Calculated properties

At the DFT-LDA level, a selenium-for-bromine substitution (SeBr) in double perovskite cesium silver indium bromide (Se doping level: 8.33%) shows a total magnetization of the cell of 1.004 Bohr magnetons and a max. atomic spin moment ms of 0.613 Bohr magnetons.
Experiment gives Ta2N (phase not stated) a bulk modulus of 360 GPa. At the PET-MAD-S 1.6 (machine-learned potential) level, β-ditantalum nitride shows a bulk modulus B of 240 GPa.
According to DFT (PBE), the tetragonal LaSi₂TaO₈(100) surface (space group I4̄m2) (10.4 Å thick) has an ionization potential (IP) of 6.92 eV.
At the DFT (PBEsol) level, the orthorhombic NaLiH₄N₂(010) surface (space group Fdd2) (8.4 Å thick) shows an ionization potential (IP) of 4.02 eV.
At the DFT (PBEsol) level, the (001) surface of MnRuP2 (space group P21/m) (6.0 Å film) (remark: doubtful) shows an E_surf of 2.39 J/m2.
At the DFT (PBE) level, the (11-20) surface of GaAlPSb (space group P3m1) (6.1 Å film) shows a calculated bandgap of 0.44 eV.
At the DFT (PBEsol) level, the (100) surface of RhCuAl4 (space group I422) (12.1 Å film) shows a workfunction of 4.28 eV.
At the TPSS level, orthorhombic Ba₄AlFeNb₂O₁₂ (space group Amm2) (remark: doubtful) shows a net spin moment of 0.05 μ_B/atom.
According to HSEsol, a neutral aluminum monovacancy (VAl) (next to 1 As and 3 P) in trigonal Al₂PAs (space group P3m1) (36-atom host supercell) (remark: doubtful) has a total magnetization of the cell of 3 Bohr magnetons.
At the DFT (PBE) level, a (001) film of indium (In) (thickness ≈ 12 Å, Au substituted for the outermost In) shows a mean nearest-neighbour (NN) spacing of 2.744 Å, a thickness d from the bottommost to the topmost atom of 8.269 Å and a distance from a substituted site to the nearest host atom in the film of 2.737 Å.
Experimentally, Ga0.75Al0.25As (alloy, F-43m) has a band gap of 1.81 eV (film, 300 K, direct, reflectivity). At the HSE06@PBE level, trigonal Ga₃AlAs₄ (space group P3m1) shows a calculated bandgap of 1.39 eV.
At the DFT (PBEsol) level, a tellurium-for-bromine substitution (TeBr) in orthorhombic antimony selenobromide (SbSeBr) (space group Pnma) (1-in-8 replacement) shows a substitution energy of 1.86 eV.
At the DFT (PBEsol) level, the rhombohedral InGaN₂(112̄0) surface (space group R3m) (10.2 Å thick) shows a conduction band minimum below the vacuum level of 4.74 eV.
At the DFT (PBE) level, a hafnium-for-zirconium substitution (Hf_Zr) (site 2 of 2) in orthorhombic Zr₂VCoH₆ (space group Amm2) (1-in-6 replacement) shows a unit-cell edge length a of 4.467 Å, a b-axis length of 3.534 Å, a lattice parameter c of 10.61 Å, an average distance from the dopant site to its 9 nearest neighbors of 2.164 Å and a change in cell volume per atom of -0.220 %.
At the MACE-MPA-0 (machine-learned potential) level, tetragonal VCoPd₃Ni₃ (space group P4̄m2) shows an average volume per atom of 13.0 Å3/atom.
At the HSE06@PBE level, the orthorhombic Y₂HfO₅(001) surface (space group Cmcm) (5.4 Å thick) shows a calculated Eg (direct) of 4.237 eV.